Simulation summary

r2SCAN+U gives CuGaRhO$_4$ (copper gallium rhodium oxide) [Imma] an average Bader volume per Cu atom of 11.6 Å^3, an average Bader volume per Ga atom of 6.9 Å^3, an average Bader volume per Rh atom of 11.5 Å^3 and an average Bader volume per O atom of 11.1 Å^3.

r2SCAN gives Ni$_2$AgZn$_9$ intermetallic [P4/mmm] a formation enthalpy of -0.11 eV atom⁻¹.